Q: What does RPBE give for diffusion of the pair of substitutional S and a vacancy on Si sites along the (114)[1-10] symmetric tilt grain boundary in C11b MoSi2 (remark: not checked against measurements)?
A: The defect segregation energy with respect to bulk MoSi2 (negative = bound) is -2.48 eV.